{"formula": "SnSb4O12", "sg": "I4/mmm", "xc": "HSE06 hybrid DFT", "electronic permittivity": 3.89, "refractive index": 1.97, "birefringence": 0.083, "reflectance below the gap": 0.107, "electronic polarisability [Å³ per formula unit]": 25.4}
{"formula": "SrSO3", "sg": "P21/m", "xc": "HSE06 hybrid DFT", "electronic permittivity": 2.89, "refractive index": 1.70, "birefringence": 0.071, "reflectance below the gap": 0.067, "electronic polarisability [Å³ per formula unit]": 6.53}